(0001)-oriented hcp Au surface, 7.3-Å-thick slab | DFT (PBE) (remark: doubtful) | density of states N(E) averaged over approximately EF ± 0.2 eV 0.316 states/eV per atom